Computed values

HSE06 on r2SCAN geometries run on amorphous InGaZnO4 (cooled at 3 K/ps), H atom (neighbours Zn at 1.82 Å (which has 4 O); nearest O at 2.52 and 2.54 Å) with the most spin in its sphere at interstitial H (charge 0; as H on metal; nearest metals Zn at 1.8 Å, Ga at 2.7 Å, Zn at 2.8 Å, Ga at 3.1 Å and Ga at 3.2 Å) (remark: a learned potential made the glass; this form is never the stable one in HSE06) finished: isotropic hyperfine coupling a_iso(¹H) = 1210 MHz, principal value of A(¹H) with the smallest magnitude = 1208 MHz, ¹H HFCC (intermediate-magnitude principal component) = 1210 MHz, ¹H hyperfine interaction along the principal axis of strongest coupling = 1213 MHz